{"compound": "the aqueous cleavage of the Ge-H bond of Ge(GeH3)(SiH3)2-H (a cluster model of SiGe) by OH⁻", "system": "3 further explicit waters, etchant at 1 mol/L, direct path with no adduct", "method": "r2SCAN-D4/SMD//B3LYP-D4", "remark": "this method missed its lab check; ωB97M-V's barriers for Ge and SiGe are far above those from measured etch rates", "Δ‡G at 25 °C (greatest increase from the reactants or any preceding local minimum) [kJ mol⁻¹]": 121.1, "per-bond log10 TST rate (rate in s⁻¹) for 1 M etchant at T = 25 °C": -8.4}